{"formula": "elemental silicon (Si)", "case": "F(i)–S(Si) center, charge +1, C1 symmetry, local vibrational mode: the only one, mainly a stretch of Si-F", "xc": "RPBE at r2SCAN's lattice", "harmonic wavenumber for a supercell of 64 lattice sites with single-k-point sampling [cm⁻¹]": 785}
{"formula": "α-cristobalite SiO2(101) with 4.9 Si-CH3 per nm²", "case": "band of the rock of CH3 bonded to Si (mixed with the motion of the slab's own bonds; 16 modes per cell), simulation cell of 1.6 nm²", "xc": "rev-vdW-DF2", "remark": "such values missed their lab check in r2SCAN+rVV10; less sure, as it couples to atoms that were held", "harmonic band position averaged over modes with intensities as weights [cm⁻¹]": 787}